DFT results

At the DFT-r2SCAN level, the (1 0 0) Sn₄PbSe₅ surface in I4/mmm (film thickness 8.5 Å) shows a valence band maximum below the vacuum level of 4.62 eV.
According to BLYP, the (0 1 0) NiPdFe surface in Imm2 (film thickness 7.0 Å) (remark: doubtful: it includes the strain energy of another functional's geometry) has a specific surface energy of 1.62 J m⁻².
At the DFT-PBE level, the (001) surface of NiS in Fm-3m (4.7 Å film) (remark: doubtful: it includes the strain energy of another functional's geometry) shows a specific surface energy of 0.14 J m⁻².
At the PET-OMat-S+D3(BJ) (machine-learned potential) level, ordered Al₀.₇₅In₀.₂₅P₀.₅As₀.₂₅Sb₀.₂₅ in Pm shows a ΔEf of -0.28 eV atom⁻¹.